First-principles data

Calculations on BaPdHgGa (R3m) with PBEsol yield a wavenumber of the lowest-lying optical phonon at the Brillouin zone centre (negative if imaginary) of 66.20 cm^-1. Calculations on In₄Al₃As₂Sb₅ (R3m, no. 160) (under uniaxial strain of +1% in the [0001] direction) with HSE06 yield a volume of 30.8 Å³ per atom.